Calculated properties

When an Al$_6$Cu(100) slab (space group C2/m, #12) (film thickness 5.6 Å) is calculated with DFT (LDA), the density of states within about 0.2 eV of the Fermi level is 0.512 states/eV per atom.
When a vanadium-for-molybdenum substitution in a sheet of molybdenum(IV) selenide (with 25% vanadium) is calculated with DFT-PBEsol (remark: doubtful: the moment doesn't fit the electron count, so bands are partly filled on this k-mesh), the net spin moment of the cell is 0.520 μB and the largest spin moment on one atom is 0.224 μB.
When the (11-20) surface of YAgSe2 (space group P3m1) (8.3 Å film) is calculated with PET-OMAD-S+D3(BJ) (machine-learned potential), the surface energy is 0.83 J/m2.
We ran DFT-PBEsol on a neutral germanium-on-silicon antisite defect (GeSi) in Ge$_2$N$_4$Si (space group I-42d, #122) (28-atom supercell, referenced to the pure elements) and found that its formation energy is 2.48 eV.
When neutral lithium at an interstitial site (Li$_{\mathrm{i}}$) in cubic tungstia (cell size N$_{atoms}$ = 32) is calculated with DFT-PBEsol, the largest shift of a host atom is 0.033 Å.
We ran DFT-PBEsol on a neutral Sn vacancy in MgCu4Sn (space group F-43m) (24-atom cell, from the pure elements) and found that its formation energy is 2.24 eV.
We ran PBE0@PBE on an aluminum(III) oxide(11-20) slab (space group R-3, #148) (film thickness 7.2 Å) and found that its ionization potential is 8.99 eV.
We ran DFT-PBEsol on the (11-20) surface of Sn3C2Ge (space group P3m1) (3.7 Å film) and found that its surface energy is 0.75 J/m2.